Calculated properties

Within r²SCAN+rVV10, beta-Li3N is found to have a magnetic moment per atom of 0.00 μB/atom.
rorisite (CaClF) (P4/nmm) was studied in r²SCAN+rVV10, where its magnetic moment per atom equals 0.00 μB/atom.
Within r2SCAN meta-GGA, Lu3 Pb1 Pt2 Y2 (I-42m) (remark: the magnetic order is undecided) is found to have a magnetic moment per atom of 0.04 μB/atom.
Within vdW-DF3-opt2, Ac2 I2 Tl1 (R-3m) is found to have a magnetic moment per atom of 0.00 μB/atom.
Ba1 Ge2 K1 O7 Sc1 (P-1) was studied in r2SCAN meta-GGA, where its magnetic moment per atom equals 0.00 μB/atom.
F1 I1 Te1 Th1 (P2_1/m) was studied in r²SCAN+D4, where its magnetic moment per atom equals 0.00 μB/atom.
Within r2SCAN meta-GGA, Cl1 Cu3 Ge1 S3 (R3m) is found to have a magnetic moment per atom of 0.00 μB/atom.
NiAs-type MgPo (P6_3/mmc) was studied in r²SCAN+rVV10, where its magnetic moment per atom equals 0.00 μB/atom.
La1 Rb1 S2 (R-3m) was studied in r²SCAN+rVV10, where its magnetic moment per atom equals 0.00 μB/atom.
Ir3 Sb3 Th1 Zr2 (Imm2) was studied in r²SCAN+D4, where its magnetic moment per atom equals 0.00 μB/atom.
Be2 Mg1 N2 (R-3m) was studied in HSE06+D3, where its magnetic moment per atom equals 0.00 μB/atom.
Au3 Bi1 In1 (P2_1/c) was studied in r²SCAN+rVV10, where its magnetic moment per atom equals 0.00 μB/atom.